DFT results

4H-SiC (space group P63mc), Sc on Si's site next to Sc on Si's site, 4H polytype, charge -1, spin 1/2, on the quasi-cubic site of Si and the quasi-cubic site of Si, about C1 symmetry, nucleus: Sc with 4 C at 2.09 to 2.14 Å, part of the defect, 2.09 Å from the atom with the most spin; PBEsol on HSE06 geometries; net spin within the atom's Voronoi cell: 0.077 electrons
unsupported (111) nanosheet comprising 6 cationic layers of orthorhombic Pca21-HfO₂, polar axis c, 1×2 cell, with 2 × (OH⁻ added on the positive face and H⁺ added on the negative face), doped with 2 La for Hf and 1 O vacancy per 90 Å² cell, dopants in the outermost cation layer at the polarization's positive face; r2SCAN+rVV10 (remark: not checked against measurements; sensitive to the arrangement of H); change in vacuum-level offset upon doping (positive-polarization face minus negative-polarization face): -0.26 eV
amorphous Ga-Zn oxide (Ga:Zn = 1:5), O atom (bonded to 4 Zn; 3.72 Å from the defect) at an O vacancy holding two H (charge 0; as two H on metals; the missing O was bonded to 4 Zn; nearest metals Zn at 2.0 Å, Zn at 2.1 Å, Zn at 2.4 Å, Zn at 2.8 Å and Zn at 2.9 Å); r²SCAN (remark: not checked against measurements; a learned potential made the glass; includes a lasting rearrangement of the glass; with the core hole its sign may differ); initial-state chemical shift of the O 1s binding energy from its mean in the defect-free film: -0.62 eV; initial-state O 1s core-level shift (CLS) from the same atom's binding energy in the pristine structure: -0.05 eV
clean Cu(111), C atom (bonded to 2 H, N and C) of intact adsorbed HNEtMe, coverage 1.14 per nm²; PBEsol ΔSCF on r2SCAN+rVV10 geometries (remark: its lab check passed, but had no case like this; the hole is probably overscreened in this small cell); C 1s binding energy (referenced to the Fermi level, calibrated to one measured line): 285.87 eV
cubic SrTiO₃:Mo (Pm-3m) with Mo_Ti on 3.7% of Ti sites, 6.2×10²⁰ cm⁻³, periodic array of neutral dopants, at the undoped r2SCAN lattice, site symmetry 4/mmm, no spin-orbit coupling; LAK on r2SCAN geometries (remark: not checked against measurements; another form is close in energy, and other methods may prefer it); band center of the majority-spin Mo d impurity band in the conduction band relative to E_VBM: 2.56 eV; lower band edge of the majority-channel Mo d resonance in the conduction band with respect to the VBM: 2.34 eV; top of the molybdenum d level, majority spin, in the conduction band, above the valence band edge: 2.68 eV; fractional occupation of the majority-spin Mo d level in the CB: 0.0 %; Mo character of the majority spin Mo d-derived conduction-band level: 42 %
clean Mo(110), ordered monolayer of the thiol C11H25NS (R-SH → RS* + ½ H2, R = 11-aminoundecyl), 4.09 molecules per nm², 2 per cell; optB88-vdW on rev-vdW-DF2 geometries (remark: not checked against measurements; noisy by about 0.05 eV); φ (uncoated substrate): 4.86 eV
clean GaN (101̄0), neutral As atom on N's site, 1.32 nm² cell; rev-vdW-DF2//r2SCAN+rVV10 (remark: r2SCAN+rVV10 missed its lab check); E(top layer) − E(layer 6): -3.11 eV; segregation energy from the 6th to the 2nd atomic layer, negative if favorable: -0.84 eV; segregation energy from the sixth atomic layer to the third atomic layer, negative if favourable: -0.43 eV; segregation energy from the sixth to the fourth atomic layer, negative if favourable: -0.10 eV
reaction Si3H8* → SiH3SiHSiH3* + H* on Si-terminated IrSi(011) (axes b < a < c) precovered with 4.4 PF3 per nm², 1.57 nm² cell; RPBE//rev-vdW-DF2 (remark: the reactant is unbound in this method, so this means little); forward barrier E_a,fwd, referenced to the adsorbed reactant: 2.43 eV
α-Al₂O₃, Fe interstitial (Feᵢ), in its lowest form at each charge; HSE (remark: not checked against measurements); relaxation volume in charge state +3 with the Fermi level at the valence band maximum: 13.3 Å^3; defect relaxation volume in charge state +3 at E_F = E_CBM: 37.9 Å^3
monoclinic HfO₂ (space group P2₁/c), Sn–H complex (Sn_Hf–Hᵢ), net spin 1 μB at charge -2 and 0 μB at charge -3; DD-r2SCAN + one-dimensional multiphonon theory with HSE06 coupling (remark: one charge is never the lowest (negative U); the pair isn't bound at some charges; such values missed their lab check badly, and real capture can be far faster); σ_n(T = 300 K) for direct multiphonon capture of an electron at a defect of charge -2: 7.3e-19 cm²
anatase (O₂Ti), Ca interstitial (Caᵢ), in the lowest form on its migration path; HSE (remark: a rival form or path lies close; not checked against measurements); lowest diagonal component of the elastic dipole tensor in its principal axes, for charge state +2 and a Fermi level at the valence band edge (positive if it swells the crystal): 9.0 eV; middle of the three eigenvalues of the elastic dipole P, charge state q = +2, Fermi level pinned at the VBM, P > 0 for expansion: 17.1 eV; largest principal elastic dipole component, q = +2, Fermi level referenced to and set at the VBM (positive sign for lattice dilation): 35.0 eV
Mg on W's site in amorphous W36Si14N50, mean over sites; r²SCAN (remark: not checked against measurements; a learned potential made the glass; only 1 site gave a value; sites were chosen for an easy hop of the host's atom); binding energy to a neighboring W vacancy (positive = attractive): 0.77 eV; difference in vacancy-mediated diffusion activation energy from W self-diffusion, taken as barrier difference less vacancy binding energy: -0.77 eV